When V$_6$PdPt in Pm$\bar{3}$ ((1,1) superlattice) is calculated with revTPSS, the D(E) averaged from about 0.4 eV below to about 0.4 eV above E$_F$ is 1.276 states/eV per atom.